Calculated properties

According to DFT (r2SCAN), CoGaRh2 in Fm-3m has an E_above_hull of 8 meV per atom, an electronic density of states at the Fermi level N(EF) of 0.42 per eV per atom and a γ_band of 3.96 mJ/(mol K²).
At the DFT (r2SCAN) level, Ba2PtH6 in Cmce (at 300 K) shows a heat-capacity-weighted mean anharmonic linewidth relative to frequency (%) of 2.7.
At the r2SCAN with HSE06 band edges level, B_i in cubic AsB (optimal growth conditions for forming the defect) (remark: further charges may be stable) shows a formation energy (charge +1, Fermi level at VBM) of 4.60 eV, a formation energy (charge 0, Fermi level at VBM) of 5.64 eV and a formation energy (charge -1, Fermi level at VBM) of 6.87 eV.
According to DFT (r2SCAN), BiMg3N in C2/m has a visible light transmittance of a 10 nm film of 34 %.
According to r2SCAN with HSE06 band edges, Sn_Bi in B4BaBi2O10 in P21/c (4e site (0.27, 0.65, 0.63)) has a photoluminescence linewidth at 300 K for recombination of a conduction-band electron with the defect in charge state 0 of 0.76 eV.
According to r2SCAN + SOC, K2Mn(SeO4)2·2H2O in P-1 has a magnetocrystalline anisotropy K of 0.0019 MJ/m³ and a magnetic anisotropy energy (MAE) of 0.0029 meV per magnetic atom.
At the r2SCAN+rVV10 level, cubic Li2Se(110) on a trigonal GeO2(10-11) substrate shows a work of separation W_sep of 0.93 J m-2 and an interface dipole Δ of -0.51 eV.
At the r2SCAN+U+rVV10 level, Hg3MnO2F6 in P-3m1 shows a principal component of the electric field gradient at the mercury site of -50.2 ×10²¹ V/m², a ηQ(Hg) of 0.22, an abs(CQ) for Hg of 470 MHz, a highest-frequency Hg NQR line of 237 MHz and a principal component of the electric field gradient at the manganese site of 0.35 ×10²¹ V/m².
At the r2SCAN + SOC level, 21H-CSi shows an intrinsic carrier concentration at 900 K of 5.1e+14 per cm³.
According to DFT (r2SCAN), Ca4O19Ru6 in I23 has a square root of the per-axis mean-square displacement (MSD) of Ca at 298 K of 0.108 Å, a square root of the per-axis mean-square displacement (MSD) of Ru at 298 K of 0.069 Å and a square root of the per-axis mean-square displacement (MSD) of O at 298 K of 0.091 Å.
At the r2SCAN+rVV10 level, Tl(0001) on TiO2(110) (rutile structure) (remark: this method failed a lab check: a work of adhesion's change between two substrates) shows a work of separation W_sep of 0.62 J m-2, a work of adhesion (capped at twice the metal surface energy) of 0.62 J m-2 and a Young contact angle θY of 71 deg.
At the DFT (r2SCAN) level, Al3TiZr2 in P63/mmc shows an elastic anisotropy (universal index) of 0.03.
According to r2SCAN with HSE06 band edges, K_i in KNb3O8 in Cmcm (optimal growth conditions for forming the defect) (remark: further charges may be stable) has a defect formation energy E^f for a mid-gap Fermi level of -1.09 eV.
At the DFT (r2SCAN) level, Cu2C5NH4SBr in Pc shows a polaron mass for holes of 1.7 m_0.
At the DFT (r2SCAN) level, IrNi2PdSi2 in P4mm shows a lowest plasmon frequency of 19.25 eV and a bandwidth of hyperbolic dispersion of 0.00 eV.
At the r2SCAN + SOC level, Ir5Ni in Cmmm shows a magnetocrystalline anisotropy K of 0.078 MJ/m³ and a magnetic anisotropy energy (MAE) of 0.040 meV per magnetic atom.